When PdNiGeSi (No. 6) is calculated with PBE, the d_min(Ge–first shell) is 2.430 Å and the longest Ge–neighbour distance in the first coordination sphere is 2.833 Å.

When GeSi₂N₄ (No. 11) is calculated with PBE, the d_min(Ge–first shell) is 1.839 Å and the longest Ge–neighbour distance in the first coordination sphere is 1.873 Å.

We ran PBEsol on Ge4S2SeTe (Cm) and found that its d_min(Ge–first shell) is 2.457 Å and its longest Ge–neighbour distance in the first coordination sphere is 3.056 Å.

We ran r2SCAN on RuPdNi₂Ge₄ (No. 6) and found that its d_min(Ge–first shell) is 2.367 Å and its longest Ge–neighbour distance in the first coordination sphere is 2.869 Å.

We ran PBE on GeSi₂ (No. 8) and found that its d_min(Ge–first shell) is 2.410 Å and its longest Ge–neighbour distance in the first coordination sphere is 2.484 Å.

We ran PBEsol on GeSiN2O (Cm) (-2.4% biaxial strain in the (001) plane) (remark: doubtful) and found that its d_min(Ge–first shell) is 1.765 Å.

When Sn₂Si₃C₄Ge (No. 8) is calculated with r2SCAN (remark: doubtful: the k-mesh, or the interpolation on it, may be too coarse), the d_min(Ge–first shell) is 2.257 Å and the longest Ge–neighbour distance in the first coordination sphere is 2.364 Å.

We ran r2SCAN on Mg₂GeSiN₄ (No. 7) and found that its d_min(Ge–first shell) is 1.844 Å and its longest Ge–neighbour distance in the first coordination sphere is 1.873 Å.

When Ge₉Si₂C₅ (No. 6) is calculated with PBEsol, the d_min(Ge–first shell) is 1.909 Å and the longest Ge–neighbour distance in the first coordination sphere is 3.075 Å.

When ordered Ge₀.₅Si₁.₅C₃ (No. 8) is calculated with PBE, the d_min(Ge–first shell) is 2.207 Å and the longest Ge–neighbour distance in the first coordination sphere is 2.426 Å.

We ran r2SCAN on SiGeP₂O (No. 4) and found that its d_min(Ge–first shell) is 1.826 Å and its longest Ge–neighbour distance in the first coordination sphere is 1.826 Å.

We ran PBE on ZrGeSi₄N₈ (No. 6) and found that its d_min(Ge–first shell) is 1.885 Å and its longest Ge–neighbour distance in the first coordination sphere is 1.902 Å.

We ran PBE on ordered Ge₀.₅Si₀.₅O₂ (No. 5) and found that its d_min(Ge–first shell) is 1.742 Å and its longest Ge–neighbour distance in the first coordination sphere is 1.759 Å.

When Ru2GeSi (P21) is calculated with PBEsol, the d_min(Ge–first shell) is 2.430 Å and the longest Ge–neighbour distance in the first coordination sphere is 2.994 Å.

We ran PBE on GeSi2O6 (C222) (remark: doubtful) and found that its d_min(Ge–first shell) is 1.744 Å and its longest Ge–neighbour distance in the first coordination sphere is 1.744 Å.

We ran PBEsol on ZrSi5C3Ge3 (Pm) and found that its d_min(Ge–first shell) is 2.388 Å and its longest Ge–neighbour distance in the first coordination sphere is 3.022 Å.